Task: estimate the rigid-ion Morse (force field) result for octalithium silicate (P63cm) (+3% [11-20]/[1-100] shear strain).
Answer: strain energy 1.053 meV atom⁻¹ and shear stress component 1.210 GPa

Q: What does GFN1-xTB (tight binding) give for In5AlP5As (P3m1) (+0.8% uniaxial strain along [1-100])?
A: The strain energy is 0.334 meV atom⁻¹ and the uniaxial tensile stress (negative in compression) is 0.530 GPa.

Q: What does PBE give for ScGaN2 (R-3m) (+1% biaxial strain in the (0001) plane)?
A: The strain energy is 3.001 meV atom⁻¹ and the half-trace of the in-plane stress tensor (compression negative) is 4.621 GPa.

Q: What does CHGNet 0.3.0+D3(BJ) (machine-learned potential) give for α-bismuth oxide (P21/c) (biaxially strained by +1.5% in the (010) plane) (remark: doubtful: it relaxed to a cell whose proportions differ from the given one's by over 8%)?
A: The strain energy is 2.160 meV atom⁻¹ and the half-trace of the in-plane stress tensor (compression negative) is 1.442 GPa.